Calculated properties

[harmonic transition-state theory on optB88-vdW//rev-vdW-DF2] step HCOOH* → HCOO* + H* on TMM-precovered Ru(0001) (2.9 TMM/nm²), 1.02 nm² cell, tmm: trimethylenemethane (remark: the same calculation in rev-vdW-DF2 missed its lab check on clean surfaces' barriers; the barrier may be too high, as the path starts above the reactants' lowest state): log10 of the forward rate constant in s⁻¹ (200 °C) = 10.0, log10 of the forward rate constant in s⁻¹ (300 °C) = 10.6, log10 of the forward rate constant in s⁻¹ (400 °C) = 11.1, log10 of the backward rate constant in s⁻¹ (300 °C, per site at unit coverages) = 1.8
[harmonic transition-state theory on RPBE//rev-vdW-DF2] the reaction SiH3N(CH3)2* → N(CH3)2* + SiH3* on Si-terminated MnP-type RhSi(011) (axes b < a < c) precovered with 3.8 N(CH3)2 per nm², 1.58 nm² cell (remark: an adsorbed state may be short-lived; it may split as it lands; the layer rearranges into a higher form than its reference, and a lower one may exist; only an estimate, as no saddle converged; may be too fast, as any rise to the separated fragments isn't counted; the reactant is unbound in this method, so this means little): log10 of the forward rate constant in s⁻¹ (200 °C) = -3.8, log10 of the forward rate constant in s⁻¹ (300 °C) = -1.3, log10 of the forward rate constant in s⁻¹ (400 °C) = 0.5
[harmonic transition-state theory on rev-vdW-DF2] Ni(tmeda)Cl2* + AlCl2* → Ni(tmeda)Cl* + AlCl3* over Al-terminated Ni2Al3(10-11), tmeda: tetramethylethylenediamine (remark: this method missed its lab check on barriers): log10 of the forward rate constant in s⁻¹ (200 °C, per site at unit coverages) = 10.0, log10 of the forward rate constant in s⁻¹ (300 °C, per site at unit coverages) = 10.5, log10 of the forward rate constant in s⁻¹ (400 °C, per site at unit coverages) = 10.8, log10 of the backward rate constant in s⁻¹ (300 °C, per site at unit coverages) = 4.6
[harmonic transition-state theory on rev-vdW-DF2] decomposition of surface-bound Rh(cyclo-CCHCHCHCH) to adsorbed Rh and adsorbed cyclo-CCHCHCHCH on rhodium (100) (remark: this method missed its lab check on barriers; an adsorbate's ring lies on the surface, and has nearly left its metal; the saddle has no imaginary mode on a rigid slab): log10 of the forward rate constant in s⁻¹ (200 °C) = 6.7, log10 of the forward rate constant in s⁻¹ (300 °C) = 7.7, log10 of the forward rate constant in s⁻¹ (400 °C) = 8.5
[harmonic transition-state theory on optB88-vdW//rev-vdW-DF2] cleavage of SiH3Cl* into SiH2Cl* and H* on CoSi(100) with Co/Si termination and 1.9 preadsorbed EtCp per nm², 1.56 nm² cell (remark: the same calculation in rev-vdW-DF2 missed its lab check on clean surfaces' barriers; it may split as it lands): log10 of the forward rate constant in s⁻¹ (200 °C) = 8.9, log10 of the forward rate constant in s⁻¹ (300 °C) = 9.7, log10 of the forward rate constant in s⁻¹ (400 °C) = 10.3
[harmonic transition-state theory on RPBE//rev-vdW-DF2] H2O(ad) → OH(ad) + H(ad) on EtCp/Ir(211) (EtCp precoverage 1.6 × 10¹⁴ cm⁻²), 1.82 nm² cell: log10 of the forward rate constant in s⁻¹ (200 °C) = 9.2, log10 of the forward rate constant in s⁻¹ (300 °C) = 9.8, log10 of the forward rate constant in s⁻¹ (400 °C) = 10.2, log10 of the backward rate constant in s⁻¹ (300 °C, per site at unit coverages) = 3.7
[harmonic transition-state theory on rev-vdW-DF2] elementary step SiClI3* → SiI3* + Cl* on Si-terminated MoSi2(10-11) (hexagonal phase) (remark: this method missed its lab check on barriers; the surface itself rearranges): log10 of the forward rate constant in s⁻¹ (200 °C) = 4.2, log10 of the forward rate constant in s⁻¹ (300 °C) = 5.8, log10 of the forward rate constant in s⁻¹ (400 °C) = 6.9, log10 of the reaction probability per collision from the gas (300 °C) = -5.8
[harmonic transition-state theory on RPBE//rev-vdW-DF2] Mo(C6H6)(ads) + O(ads) → Mo(ads) + cyclo[CH(O)CHCHCHCHCH](ads) on Mo(110) (remark: an adsorbate's ring lies on the surface, and has nearly left its metal; only an estimate, as no saddle converged): log10 of the forward rate constant in s⁻¹ (200 °C, per site at unit coverages) = -9.5, log10 of the forward rate constant in s⁻¹ (300 °C, per site at unit coverages) = -5.6, log10 of the forward rate constant in s⁻¹ (400 °C, per site at unit coverages) = -2.9
[harmonic transition-state theory on RPBE//rev-vdW-DF2] reaction SiCl4* → SiCl3* + Cl* on Si-terminated PtSi(011) (axes b < a < c) precovered with 3.8 CH2CHCH2 per nm², 1.58 nm² cell (remark: the barrier may be too high, as the path starts above the reactants' lowest state; the barrier may be too low, as DFT didn't follow the whole path; may be too fast, as any rise to the separated fragments isn't counted; the reactant is unbound in this method, so this means little): log10 of the forward rate constant in s⁻¹ (200 °C) = 4.7, log10 of the forward rate constant in s⁻¹ (300 °C) = 6.2, log10 of the forward rate constant in s⁻¹ (400 °C) = 7.3
[harmonic transition-state theory on optB88-vdW//rev-vdW-DF2] the reaction SiF2N(CH3)2* → N(CH3)2* + SiF2* on Si-terminated HfSi(210) (axes b < c < a) (remark: the same calculation in rev-vdW-DF2 missed its lab check on barriers): log10 of the forward rate constant in s⁻¹ (200 °C) = 6.8, log10 of the forward rate constant in s⁻¹ (300 °C) = 8.1, log10 of the forward rate constant in s⁻¹ (400 °C) = 9.0, log10 of the backward rate constant in s⁻¹ (300 °C, per site at unit coverages) = 11.6
[harmonic transition-state theory on r2SCAN+rVV10//rev-vdW-DF2] SiH2I2(ads) → SiHI2(ads) + H(ads) on Si-terminated CoSi2(111), iPr-amd-precovered at 1.3 nm⁻², 1.49 nm² cell, iPr-amd: N,N'-diisopropylacetamidinate (remark: the same calculation in rev-vdW-DF2 missed its lab check on clean surfaces' barriers; the barrier may be too low, as DFT didn't follow the whole path): log10 of the forward rate constant in s⁻¹ (200 °C) = 8.5, log10 of the forward rate constant in s⁻¹ (300 °C) = 9.3, log10 of the forward rate constant in s⁻¹ (400 °C) = 9.8, log10 of the backward rate constant in s⁻¹ (300 °C, per site at unit coverages) = 0.3, log10 of the reaction probability per collision from the gas (300 °C, if the layer doesn't block it) = -3.1
[harmonic transition-state theory on rev-vdW-DF2] CH3NH2* → CH3NH* + H* on Pt(111) (remark: this method missed its lab check on barriers): log10 of the forward rate constant in s⁻¹ (200 °C) = 1.2, log10 of the forward rate constant in s⁻¹ (300 °C) = 3.3, log10 of the forward rate constant in s⁻¹ (400 °C) = 4.8, log10 of the backward rate constant in s⁻¹ (300 °C, per site at unit coverages) = 7.2, log10 of the reaction probability per collision from the gas (300 °C) = -1.6
[harmonic transition-state theory on rev-vdW-DF2] reaction HfH(cyclo[CCHCHCHCH])* → HfH* + cyclo[CCHCHCHCH]* on Hf/N-terminated HfN(100) (remark: this method missed its lab check on barriers; DFT didn't follow the whole path): log10 of the forward rate constant in s⁻¹ (200 °C) = -10.2, log10 of the forward rate constant in s⁻¹ (300 °C) = -6.2, log10 of the forward rate constant in s⁻¹ (400 °C) = -3.3, log10 of the backward rate constant in s⁻¹ (300 °C, per site at unit coverages) = 8.9
[harmonic transition-state theory on RPBE//rev-vdW-DF2] reaction Si2Cl6* → SiCl2SiCl3* + Cl* on Si-terminated IrSi(011) (axes b < a < c) precovered with 3.8 PF3 per nm², 1.57 nm² cell (remark: the saddle has no imaginary mode on a rigid slab; the saddle is mainly another motion than the bond's breaking; may be too fast, as any rise to the separated fragments isn't counted; the reactant is unbound in this method, so this means little): log10 of the forward rate constant in s⁻¹ (200 °C) = -10.2, log10 of the forward rate constant in s⁻¹ (300 °C) = -6.3, log10 of the forward rate constant in s⁻¹ (400 °C) = -3.5
[harmonic transition-state theory on RPBE//rev-vdW-DF2] CH3CHCH2* → CH3CHCH* + H* step on the (101) face of Al/Cu-terminated θ-CuAl2 (remark: the reactant is unbound in this method, so this means little): log10 of the forward rate constant in s⁻¹ (200 °C) = 3.1, log10 of the forward rate constant in s⁻¹ (300 °C) = 4.9, log10 of the forward rate constant in s⁻¹ (400 °C) = 6.1
[harmonic transition-state theory on optB88-vdW//rev-vdW-DF2] surface reaction Ta(NH3)I5* → TaI5* + NH3* on the N termination of ε-phase TaN(10-11) (remark: the same calculation in rev-vdW-DF2 missed its lab check on barriers; the path may rise further; only an estimate, as no saddle converged; a reactant or product has no intact minimum; further bonds break past the saddle): log10 of the forward rate constant in s⁻¹ (200 °C) = 12.5, log10 of the forward rate constant in s⁻¹ (300 °C) = 12.6, log10 of the forward rate constant in s⁻¹ (400 °C) = 12.7